{"compound": "In4AlAs2Sb3", "space_group": "Imm2", "system": "(100) surface, 6.6 Å film", "method": "DFT-HSE06", "VBM depth below vacuum [eV]": 5.0}